Computed values

1. the reaction ring-C6* → chain-C6* on Rh(111), chain-C6: a chain of bare carbon atoms, ring-C6: a ring of bare carbon atoms: rev-vdW-DF2 (remark: this method missed its lab check) forward barrier E_a,fwd, referenced to the adsorbed reactant 1.17 eV
2. MoO(OH)Cl2* dissociation to MoOCl2* and OH* on the silicon-terminated hexagonal MoSi2(10-11) surface: optB88-vdW//rev-vdW-DF2 (remark: the same calculation in rev-vdW-DF2 missed its lab check) forward barrier E_a,fwd, referenced to the adsorbed reactant 0.32 eV
3. splitting of surface-bound Ta(NH2)(HF)F into surface-bound Ta(NH2)F and HF on the nitrogen-terminated (10-11) face of the epsilon phase of TaN: optB88-vdW//rev-vdW-DF2 (remark: the same calculation in rev-vdW-DF2 missed its lab check; freeing the products takes more than this barrier; a reactant or product has no intact minimum) forward barrier E_a,fwd, referenced to the adsorbed reactant 0.03 eV
4. reaction Ti(N(CH3)2)2NCl* → Ti(N(CH3)2)2N* + Cl* on N/Ti-terminated TiN(100): RPBE//rev-vdW-DF2 forward barrier E_a,fwd, referenced to the adsorbed reactant 0.68 eV
5. decomposition of SiHN(CH3)2* into SiN(CH3)2* and H* over Si/Ti-terminated TiSi2(131) in the C54 phase (lattice constants ordered a < b < c): optB88-vdW//rev-vdW-DF2 (remark: the same calculation in rev-vdW-DF2 missed its lab check) forward barrier E_a,fwd, referenced to the adsorbed reactant 0.45 eV
6. conversion of the ring species cyclo[CCCH2CHCCHCH2CH]* to cyclo[CCCH2CHCCCH2CH]* with release of H* onto Ir(111): r²SCAN+rVV10//rev-vdW-DF2 (remark: the same calculation in rev-vdW-DF2 missed its lab check) forward barrier E_a,fwd, referenced to the adsorbed reactant 0.53 eV
7. reaction Al(C2H5)2(MeCp)* → Al(C2H5)2* + (MeCp)* on Al/Sc-terminated Al3Sc(111): optB88-vdW//rev-vdW-DF2 (remark: the same calculation in rev-vdW-DF2 missed its lab check) forward barrier E_a,fwd, referenced to the adsorbed reactant 0.15 eV, TS energy vs. gas-phase reactant -1.60 eV
8. the reaction SiCl* → Cl* + Si* on Mo(110): r²SCAN+rVV10//rev-vdW-DF2 (remark: the same calculation in rev-vdW-DF2 missed its lab check; the saddle is mainly another motion than the bond's breaking) forward barrier E_a,fwd, referenced to the adsorbed reactant 0.41 eV